First-principles data

Formula; Space group; Case; Method; Remark; Surface energy [J/m2]; expt.
Ba2LaO3; Immm; (001) surface, 11.5 Å film; SevenNet-0 (machine-learned potential); -; 0.06; -
(101) Ag2Cu3 surface; I4/mmm, tetragonal; 8.2-Å-thick slab; EAM (force field); -; 1.42; -
vanadium metal (V); Pm-3n, cubic; (001) face, 4.1-Å-thick slab; r2SCAN+D3(BJ)-ATM; -; 3.23; V (bcc, Im-3m): mean surface energy = 2.5 J/m²
CrCdO6I; P312; (11-20) surface, 5.1 Å film; r2SCAN+rVV10; "not the ground state; doubtful: it includes the strain energy of another functional's geometry"; 0.75; -
(100) LaPdGeN surface; P4/nmm, tetragonal; 3.9-Å-thick slab; r2SCAN+SOC; -; 0.96; -
(110) RbKAuAs surface; Ama2, orthorhombic; 7.3-Å-thick slab; vdW-DF3-opt1; doubtful: it includes the strain energy of another functional's geometry; 0.53; -
SrMgAl4; P6/mmm; (10-10) surface, 12.0 Å film; HSEsol; doubtful: it includes the strain energy of another functional's geometry; 1.08; -
(010) SrMgZn2F8 surface; Cmmm, orthorhombic; 7.0-Å-thick slab; r2SCAN+D3(BJ)+SOC; -; 0.54; -
(001) Ga4SiO8 surface; C2/m, monoclinic; 15.1-Å-thick slab; BEEF-vdW; doubtful: it includes the strain energy of another functional's geometry; 1.32; -
(11-20) NaIrS2 surface; P-3m1, trigonal; 5.4-Å-thick slab; HSE; doubtful: it includes the strain energy of another functional's geometry; 1.30; -
LaO3; Cmcm; (100) surface, 10.1 Å film; HSE; doubtful: it includes the strain energy of another functional's geometry; 1.26; -
IrRhZnGa; F-43m; (110) surface, 8.5 Å film; HSE; doubtful: it includes the strain energy of another functional's geometry; 2.00; -
LaYAgCu; P4mm; (110) surface, 5.0 Å film; HISS; doubtful: it includes the strain energy of another functional's geometry; 0.93; -
(100) matlockite-type BaFI surface; P4/nmm, tetragonal; 13.8-Å-thick slab; LAK; doubtful: it includes the strain energy of another functional's geometry; 0.41; -
(110) CaY8 surface; I4/mmm, tetragonal; 22.6-Å-thick slab; HSE; doubtful: it includes the strain energy of another functional's geometry; 1.04; -
(110) C1b MnRhSb surface; -; 4.2-Å-thick slab; PBEsol+SOC; doubtful: it includes the strain energy of another functional's geometry; 1.34; -
PdTeSe; P21/m; (010) surface, 7.8 Å film; GGA-PBEsol; -; 0.79; -
(0001) MgCu2Zn4 surface; R-3m, rhombohedral; 18.5-Å-thick slab; HSE; doubtful: it includes the strain energy of another functional's geometry; 1.10; -
(010) Pb2CdSe2Te surface; Immm, orthorhombic; 9.1-Å-thick slab; MS-B86bl; doubtful: it includes the strain energy of another functional's geometry; 0.17; -
(001) Ni4Al surface; I4/m, tetragonal; 3.5-Å-thick slab; HISS; doubtful: it includes the strain energy of another functional's geometry; 2.37; -
(101) Ti4GeSi surface; P4/mcc, tetragonal; 5.8-Å-thick slab; MACE-MPA-0 (machine-learned potential); -; 1.79; -
(110) PdCuAl2 surface; Fm-3m, cubic; 8.5-Å-thick slab; r2SCAN+SOC; doubtful: it includes the strain energy of another functional's geometry; 1.26; -
Sr2CuP2O8; C2/m; (001) surface, 12.6 Å film; SevenNet-l3i5 (machine-learned potential); not the ground state; 0.37; -
(101) FeIr3Ga2 surface; P4/mmm, tetragonal; 8.5-Å-thick slab; GGA-PBEsol; -; 2.45; -